Computed values

DFT (r2SCAN) run on Zr2PtSi2 (zirconium platinum silicide) (Immm), (100) slab, 5.7 Å film finished: calculated band gap = 0.00 eV
DFT-PBEsol run on CsH2N, (110)-oriented slab, about 10 Å thick (on the ordered crystal's own axes) finished: calculated band gap = 1.79 eV
HISS run on intermetallic RuFe2Al3(110) (P4/mmm), 8.2 Å film finished: calculated band gap = 0.00 eV
AM05 run on intermetallic La3Co(001) (Pnma), 13.0 Å film finished: calculated band gap = 0.00 eV [experimental value: bulk La3Co (D0_11, Pnma): band gap = 0 eV (a metal, no gap)]
DFT (LDA) run on CdZn4SeTe4(11-20) (R3m), 6.4 Å film finished: calculated band gap = 1.80 eV
DFT (r2SCAN) run on MgBe2N2 (magnesium beryllium nitride) (P-3m1) finished: calculated band gap = 4.79 eV
hybrid DFT (HSE06) run on Rb2KCoH6 (Fm-3m), (110) surface, 11.7 Å film finished: calculated band gap = 3.03 eV
HSE03 run on CaAg2GeSi (I4mm), (100) surface, 6.4 Å film finished: calculated band gap = 0.00 eV
hybrid DFT (HSE06) run on CdHg2S2Se(010) (Cmc2_1), 7.3 Å film finished: calculated band gap = 1.77 eV
DFT (r2SCAN) run on intermetallic Zr3Sc5Pb8 (Cm) finished: calculated band gap = 0.00 eV
hybrid DFT (HSE06) run on EuHBr(100) (P4/nmm), 10.1 Å film finished: calculated band gap = 2.15 eV
HSE12s run on intermetallic LaPtPdAl2(100) (P4/nmm), 6.5 Å film finished: calculated band gap = 0.00 eV